AuFe2Rh [No. 139] / PET-OMat-S (machine-learned potential) / elastic constant C44: 93.71 GPa / Poisson's ratio (Hill average): 0.279 / longitudinal speed of sound in a polycrystal: 4.550 km/s / transverse speed of sound in a polycrystal: 2.519 km/s / elastic Debye temperature: 346.0 K